| compound | space group | case | functional | remark | result |
|---|---|---|---|---|---|
| (101) face of alpha-cristobalite SiO₂ carrying 4.9 hydroxyls per square nanometre as single silanols | - | C atom (in C2H6NSi; bonded to 3 H and N) of the adsorbed product of the step O-SiH(NMe2)2* → O-SiH(NMeCH2)* + HNMe2 (earlier: SiH(NMe2)3 binds at O-H and loses NMe2 as HNMe2), 0.61 nm⁻² coverage | r²SCAN ΔSCF on r²SCAN+rVV10 geometries | its lab check passed, but had no case like this; the product may have lower forms | C 1s BE (vs. E_vac of the adsorbate-free surface, one-point calibration to experiment) 291.39 eV |
| diamond cubic silicon | - | In–vacancy defect pair (InSi–VSi), charge-state-specific ground-state geometry | DFT-r2SCAN | - | minimum principal component of the elastic dipole tensor for q = 0 (positive = expansive) -16.5 eV; intermediate eigenvalue of the elastic dipole tensor in charge state 0 (positive for lattice expansion) -5.0 eV; largest principal value of the elastic dipole tensor in charge state 0 (positive for lattice expansion) 0.7 eV |
| hydroxylated monoclinic ZrO₂(1̄11) facet bearing 4.5 bridging OH groups per square nanometer | - | (cyclopentadienyl)tris(dimethylamido)hafnium adsorbed, simulation cell cross-section 1.33 nm² | transition-state theory on r²SCAN+rVV10 | not checked against measurements; a lower, reacted state exists; includes a rearrangement of the surface | Arrhenius activation energy of molecular desorption at 250 °C 1.21 eV; log10 of the prefactor of molecular desorption in s⁻¹ at 250 °C 22.8; log10 of the molecular desorption rate constant in s⁻¹ at 150 °C 8.5; log10 of the molecular desorption rate constant in s⁻¹ at 250 °C 11.2; log10 of the molecular desorption rate constant in s⁻¹ at 350 °C 13.1 |
| wet-etch step in which aqueous F⁻ breaks the Hf-N bond of Hf(OH)₃-NH₂ (a surface cluster model of surface-oxidized hafnium nitride) | - | with 3 extra explicit water molecules and 1 M etchant, route where the new group first attaches to the metal | ωB97M-V/SMD//B3LYP-D4 | this method missed its lab check; the metal has fewer neighbors than in many solids, so may react far more easily than its film; the metal may hold too few waters; ωB97M-V's barriers on metals are below measured ones | activation free energy at 25 °C (largest rise from the reactants or any earlier minimum) 45.9 kJ mol⁻¹; log10 of the per-bond transition state theory rate in s⁻¹ at 25 °C in 1 M etchant 4.8 |
| gaseous CoCl2(py) | - | name: dichloro(pyridine)cobalt | binary-encounter-Bethe (BEB) theory on Hartree-Fock orbitals with an ωB97M-V threshold | not checked against measurements; its ionization threshold is unsure; Hartree-Fock's electronic state may differ from DFT's | electron-impact ionisation rate coefficient for Maxwellian electrons at kT = 2 eV 4.2e-16 m³/s; electron-impact ionisation rate coefficient for Maxwellian electrons at kT = 3 eV 3.7e-15 m³/s; electron-impact ionisation rate coefficient for Maxwellian electrons at kT = 5 eV 2.5e-14 m³/s; electron-impact ionisation rate coefficient for Maxwellian electrons at kT = 10 eV 1.3e-13 m³/s |
| gas-phase dissociative electron attachment e⁻ + GaMe2Cl → GaMeCl⁻ + CH3 | - | - | r²SCAN-D4//ωB97X-D3(BJ) | not checked against measurements | thermodynamic threshold energy at 0 K 1.19 eV |
| 5-layer stack of GaSe in AbbA CaaC AbbA CaaC AbbA stacking | - | stacking listed bottom to top, anions in uppercase | HSE06 on r²SCAN+rVV10 geometries | not checked against measurements | theoretical band-gap energy 2.04 eV |
| nitrided SiO₂ on (110) silicon | - | model's 97 Si atoms bonded to four Si in the Si in a stack | PBEsol on HSE06 geometries | atoms' shifts narrowly missed their lab check; one small model of the interface; the frozen core made Si's shifts 12% too large in test molecules | site-averaged Si 2p XPS binding energy shift from the mean peak position inside the Si (initial-state approximation) -0.02 eV; min. initial-state Si 2p CLS (vs. Si interior average) -0.33 eV; highest Si 2p binding energy shift in the initial-state approximation, referenced to the average inside the silicon 0.29 eV |
| isolated neutral Ru–W diatomic system | - | energetically lowest electronic state obtained | scalar-relativistic r²SCAN | - | highest occupied molecular orbital energy at a separation of 0.35 Å -3.54 eV; highest occupied molecular orbital energy at a separation of 0.4 Å -3.44 eV; highest occupied molecular orbital energy at a separation of 0.45 Å -3.50 eV; highest occupied molecular orbital energy at a separation of 0.5 Å -3.55 eV; highest occupied molecular orbital energy at a separation of 0.6 Å -2.54 eV; highest occupied molecular orbital energy at a separation of 0.7 Å -4.23 eV |
| the reaction CH3N* → CH3* + N* on Si-terminated PtSi(011) (axes b < a < c) | - | - | optB88-vdW//rev-vdW-DF2 | not checked against measurements; the surface itself rearranges | reaction energy with each species adsorbed separately -0.07 eV |
| isolated neutral Ga–Ba diatomic system | - | lowest-energy state found, zero impact parameter, as a function of c.m. collision energy | scalar-relativistic ωB97M-V | not checked against measurements | minimum interatomic separation R_min in a collision at 1 eV 2.375 angstrom; minimum interatomic separation R_min in a collision at 3 eV 2.121 angstrom; minimum interatomic separation R_min in a collision at 10 eV 1.792 angstrom; minimum interatomic separation R_min in a collision at 30 eV 1.486 angstrom; minimum interatomic separation R_min in a collision at 100 eV 1.160 angstrom; minimum interatomic separation R_min in a collision at 300 eV 0.900 angstrom |
| the gas-phase dissociative electron attachment e⁻ + GaClBr2 → GaBr2 + Cl⁻ | - | - | r²SCAN-D4//ωB97X-D3(BJ) | not checked against measurements | thermodynamic threshold energy at 0 K 0.43 eV |
| the reaction Hf(NH)Br* → Hf(NH)* + Br* on Hf/N-terminated HfN(100) | - | - | harmonic transition-state theory on rev-vdW-DF2 | this method missed its lab check on barriers; the program warned about an electronic state | log10 of the forward rate coefficient in s⁻¹ at 200 °C 3.7; log10 of the forward rate coefficient in s⁻¹ at 300 °C 5.3; log10 of the forward rate coefficient in s⁻¹ at 400 °C 6.4; log10 of the backward rate constant in site⁻¹ s⁻¹ at 300 °C and unit coverages 11.6 |
| a-InGaZnO₄ functionalized with OH at 6.9 groups/nm² | - | Cl atom (bonded to Ti, and to In of the surface) of intact adsorbed TiCl4, 0.86 nm⁻² coverage | PBEsol ΔSCF on r²SCAN+rVV10 geometries | its lab check passed, but had no case like this; one small patch, and a learned potential made the glass; the surface is metastable, as it has a lower form; a bond of the surface opens | Cl 2p3/2 BE (vs. E_vac of the adsorbate-free surface, one-point calibration to experiment) 203.86 eV |
| rhenium substituting for molybdenum next to one hydrogen adatom in free-standing monolayer 2H-MoSe₂ | - | - | r²SCAN+rVV10 | - | stable defect charge q (E_F = midgap) 0.00 e |
| clean (0001) facet of Ru | - | reaction Hf(MeCp)2Me(OMe) → C14H19HfO* + H* (by C-H scission; Hf(MeCp)2Me(OMe) = methoxo(methyl)bis(methylcyclopentadienyl)hafnium) at a full inhibitor layer of ethanol (bound by EtOH → C2H5O* + ½ H2; 5.7 per nm²), less one molecule per cell,, simulation cell cross-section 1.57 nm² | rev-vdW-DF2//r²SCAN+rVV10 | not checked against measurements; the inhibitors move aside, over an unknown barrier | final-state energy with products adsorbed, relative to reactants at infinite separation -0.05 eV |
| gas-phase dissociation PH2(OEt) → PH2 + OEt | - | - | CCSD(T)//ωB97X-D3(BJ) | not checked against measurements; a structure keeps a stray imaginary mode | BDE(0 K) 3.39 eV |
| gaseous Ir(CO)(NO) | - | name: carbonyl(nitrosyl)iridium | ωB97M-V//ωB97X-D3(BJ) | not checked against measurements; the double hybrid and the other functionals disagree | vertical IP 8.73 eV |
| wurtzite AlN | P63mc | Ge on Al's site, net spin 0 μB at charge +1 and 1 μB at charge 0 | DFT-r2SCAN | one charge is never the lowest (negative U); from an extrapolated curve; such barriers missed their lab check, and real ones can be far lower | classical e⁻ capture barrier (CCD curve crossing, q_initial = +1) 0.16 eV; electron capture barrier from Marcus theory (initial charge state +1) 0.18 eV; nonradiative hole capture barrier in the Marcus approximation, charge state 0 before capture 1.96 eV |
| the first transition state in the aqueous cleavage of the Si-O bond of SiH3-OSiH3 (a cluster model of hydrogen silsesquioxane) by HF with H3O⁺ | - | 3 further explicit waters, etchant at 1 mol/L, its parts already together, associative path; at this point: Si-F forms and 2 H transfers | ωB97M-V/SMD//B3LYP-D4 | - | bond order (Wiberg) of the Si–O linkage to the departing fragment 0.54; intrinsic atomic orbital partial charge on the central silicon atom 1.00 e; intrinsic atomic orbital (IAO) charge of the departing oxygen -0.99 e; Wiberg index of the developing Si···F bond 0.25 |
| surface reaction SiIOH(ad) → OH(ad) + SiI(ad) on Si-terminated MoSi₂(101̄1) (hexagonal phase) | - | - | RPBE//rev-vdW-DF2 | - | activation energy from the adsorbed reactant 0.15 eV |
| alpha-gallium nitride | - | Ag atom occupying a Ga lattice site (AgGa), total spin moment of 1 μB in the -1 charge state and 0 μB in the -2 charge state, with a metastable structure in the -1 charge state | r²SCAN + one-dimensional multiphonon theory with HSE06 coupling | the carrier changes its orbital on the way; from an extrapolated curve; other routes probably dominate; depends on where the coupling is taken; such values missed their lab check badly, and real capture can be far faster | direct multiphonon hole capture cross-section at 300 K, charge state -2 6.4e-19 cm² |
| isolated neutral Sb–Tl diatomic system | - | lowest-energy state found, with respect to the isolated atoms | scalar-relativistic LDA | not checked against measurements | two-body interaction energy at 0.4 Å separation 8870.1 eV; two-body interaction energy at 0.45 Å separation 6214.4 eV; two-body interaction energy at 0.5 Å separation 4510.0 eV; two-body interaction energy at 0.6 Å separation 2538.5 eV; two-body interaction energy at 0.7 Å separation 1472.0 eV; two-body interaction energy at 0.8 Å separation 884.9 eV |
| SrTiO₃ crystallized in a perovskite lattice | - | (001) film clamped to the lattice of SrIrO3, space group Ima2, pseudocubic axes a ≤ b | DFT-PBEsol | not checked against measurements; omits the quantum motion that keeps real SrTiO3 non-polar | average polar displacement of Ti along a 0.086 angstrom; mean polar displacement Δ_Ti along b 0.086 angstrom; polar displacement parallel to c averaged over titanium sites 0.000 angstrom |
| gaseous BH(OMe)2⁺ | - | doublet, cation of: dimethoxyborane | ωB97X-D3(BJ) | - | q_Hirshfeld(B) 0.35 e; q_Hirshfeld(terminal H on central B) 0.01 e; minimum Hirshfeld charge of any OMe ligand 0.11 e; highest Hirshfeld charge on a methoxy ligand 0.53 e; B Hirshfeld spin population 0.02; Hirshfeld atomic spin population of the lone hydrogen atom on the central boron 0.02 |
| bare (100) face of TiN | - | tetrakis(dimethylamido)hafnium adsorbed on a full inhibitor layer of 3-hexyne (bound by hexyne → C6H9* + ½ H2; 2.8 per nm²), simulation cell cross-section 1.78 nm² | rev-vdW-DF2//r²SCAN+rVV10 | not checked against measurements; its electronic state is in doubt | molecular ΔE_ads (negative for binding) -0.60 eV |
| clean (101) face of TiO₂ in the anatase structure | - | O atom (in C5HF6O2; bonded to C, and to Ti of the surface; one of 2 alike) of reacted hexafluoroacetylacetone (enol) (split into C5HF6O2 (on Ti) and H (on O)), 0.86 nm⁻² coverage | HSE06 ΔSCF on r²SCAN+rVV10 geometries | its lab check passed, but had no case like this; other products may be lower | O 1s BE (vs. E_vac of the adsorbate-free surface, one-point calibration to experiment) 537.34 eV; O 1s core-level shift with respect to the substrate line 1.69 eV |
| second transition state in the aqueous cleavage of the Si-H bond of SiH(SiH3)2-H (a cluster model of silicon) by F⁻ | - | 2 further explicit waters, etchant at 1 mol/L, associative path; at this point: Si-H breaks and H transfer | B3LYP-D4/C-PCM | - | interatomic distance r(Si-H) for the bond to the departing group 2.264 angstrom; modulus of the imaginary frequency ω_i 183 1/cm |
| the gas-phase reaction CrCp2 + H2O → CrCp(OH) + CpH | - | - | r²SCAN-D4//PBE0-D3(BJ) | not checked against measurements; a ground state's spin is unsure | ΔH(298 K) of reaction 110.9 kJ mol⁻¹ |
| Y4PtGa12 | Im-3m | r2SCAN structure | r²SCAN + Boltzmann transport with a constant mean free path | this method missed its lab check; the bands' parts of the mean Hall coefficient nearly cancel, so unequal scattering could change even its sign | ordinary Hall coefficient for ω_cτ ≪ 1 at 295 K (R_H < 0 for electrons) 4.38 ×10⁻¹⁰ m³/C |
| gas-phase reaction [Ti(OH)4]2 → 2 Ti(OH)4 | - | - | r²SCAN-D4//PBE0-D3(BJ) | not checked against measurements | ΔH_diss at 298 K 83.5 kJ mol⁻¹ |
| zinc-blende gallium arsenide | F4̄3m, No. 216 | Sb atom occupying a Ga lattice site (SbGa), net charge +1, 1 unpaired e⁻, 1E20 defects/cc, free-carrier scattering omitted | PBEsol (partly with r²SCAN force constants) + T-matrix and Boltzmann transport | the same calculation in r2SCAN missed its lab check on dopants that give free carriers; the defect's scattering is probably a little low; leaves out scattering by the defect's spin or reorientation; from a small supercell, whose images affect the defect strongly | lattice thermal conductivity at 300 K with defect scattering from force-constant changes only 19.7 W m-1 K-1 |